{"compound": "Nb2Al3", "space_group": "Fdd2", "method": "LDA", "near-Fermi-level density of states (DOS, window half-width ≈ 0.2 eV) [states/eV per atom]": 0.593}
{"compound": "GaCdPdBa", "space_group": "R3m, No. 160", "system": "uniaxially strained by +2% along [0001]", "method": "optB86b-vdW", "near-Fermi-level density of states (DOS, window half-width ≈ 0.2 eV) [states/eV per atom]": 0.636, "average Fermi velocity [10⁵ m/s]": 4.703}
{"compound": "AlZnNi3Ca", "space_group": "P2/m, No. 10", "system": "uniaxially strained by -0.5% along [100]", "method": "BEEF-vdW", "near-Fermi-level density of states (DOS, window half-width ≈ 0.2 eV) [states/eV per atom]": 0.561, "strain energy per atom [meV/atom]": 0.146, "axial stress under uniaxial loading (tensile positive) [GPa]": -0.605}
{"compound": "Mg5Pd", "space_group": "P-62m, No. 189", "method": "HSE03", "near-Fermi-level density of states (DOS, window half-width ≈ 0.2 eV) [states/eV per atom]": 0.336}
{"compound": "CaTiPt2Ga", "space_group": "I-4m2", "method": "PBEsol", "near-Fermi-level density of states (DOS, window half-width ≈ 0.2 eV) [states/eV per atom]": 0.885}
{"compound": "Al3BN2Sb2", "space_group": "P3m1", "method": "PBEsol", "near-Fermi-level density of states (DOS, window half-width ≈ 0.2 eV) [states/eV per atom]": 0.191}
{"compound": "Ir5Ti", "space_group": "Cmmm, No. 65", "method": "PBEsol", "near-Fermi-level density of states (DOS, window half-width ≈ 0.2 eV) [states/eV per atom]": 0.809, "Hill shear modulus [GPa]": 210.7, "polycrystalline Young's modulus (Hill) [GPa]": 524.7, "Voigt-Reuss-Hill Poisson ratio ν_VRH": 0.245, "isotropic aggregate VP [km s⁻¹]": 5.611, "speed of sound (shear waves, polycrystal) [km s⁻¹]": 3.261}
{"compound": "SrCsSb2As2", "space_group": "Pm, No. 6", "method": "LDA+U", "near-Fermi-level density of states (DOS, window half-width ≈ 0.2 eV) [states/eV per atom]": 0.336}
{"compound": "AuCu3-type lanthanum tristannide", "method": "WC", "remark": "doubtful", "near-Fermi-level density of states (DOS, window half-width ≈ 0.2 eV) [states/eV per atom]": 0.582}
{"compound": "Cu2MgBaP2", "space_group": "P-3m1, No. 164", "system": "(11-20)-plane biaxial strain: +1%, cell clamped out of plane", "method": "PBEsol", "near-Fermi-level density of states (DOS, window half-width ≈ 0.2 eV) [states/eV per atom]": 0.112, "strain energy per atom [meV/atom]": 2.066, "mean biaxial stress (tension positive) [GPa]": 1.768}
{"compound": "LiRhPdZn", "space_group": "F-43m", "method": "WC", "near-Fermi-level density of states (DOS, window half-width ≈ 0.2 eV) [states/eV per atom]": 0.529, "average Fermi velocity [10⁵ m/s]": 5.316}
{"compound": "Pt3Mo", "space_group": "Pmmm, No. 47", "method": "LDA (VWN)", "near-Fermi-level density of states (DOS, window half-width ≈ 0.2 eV) [states/eV per atom]": 0.739, "average Fermi velocity [10⁵ m/s]": 5.202}
{"compound": "TiGa", "space_group": "P4/mmm", "system": "on the lattice of TiAl", "method": "rev-vdW-DF2", "remark": "doubtful", "near-Fermi-level density of states (DOS, window half-width ≈ 0.2 eV) [states/eV per atom]": 0.874}
{"compound": "Nb3W5", "space_group": "Cmmm", "method": "SCAN", "near-Fermi-level density of states (DOS, window half-width ≈ 0.2 eV) [states/eV per atom]": 0.436}
{"compound": "Co2PtSc", "space_group": "P4/mmm, No. 123", "system": "at 10 gigapascals", "method": "AM05", "remark": "doubtful: the run may have ended in a false, metastable or unconverged electronic or spin state", "near-Fermi-level density of states (DOS, window half-width ≈ 0.2 eV) [states/eV per atom]": 1.663, "average Fermi velocity [10⁵ m/s]": 2.215, "highest spin magnetic moment among all atomic sites [μ_B]": 0.000}
{"compound": "Al3W", "space_group": "Pm-3m, No. 221", "method": "r2SCAN", "near-Fermi-level density of states (DOS, window half-width ≈ 0.2 eV) [states/eV per atom]": 0.716, "average Fermi velocity [10⁵ m/s]": 4.305}